Simulation summary

Ba1 O4 Sn1 Sr1 (Cmcm) | LAK (remark: doubtful: it includes the strain energy of another functional's geometry) | enthalpy of formation: -2.69 eV per atom
VPd5 (Cmmm) | LAK | calculated bandgap energy: 0.00 eV
C1 Hf2 Ru6 (Fm-3m) | GGA-PBEsol | intrinsic resistivity at 300 K: 20.4 μΩ cm
Cd1 F6 Rh1 (R-3) | mBEEF | net magnetization: 0.12 μB per atom
Cd1 O1 Sc3 (Pm-3m) | r2SCAN+rVV10 | enthalpy of formation: -1.58 eV per atom
Cu2 Hg1 Se3 Sn1 Te1 (Cm) | PET-MAD-S 1.6 (machine-learned potential) | enthalpy of formation: -0.29 eV per atom
Ba2LaTaO6 (R-3) | B3LYP | atomic volume: 16.6 Å3/atom
Ba2NiAuAs2 (P-6m2) | GGA-PBEsol | intrinsic resistivity at 300 K: 29.4 μΩ cm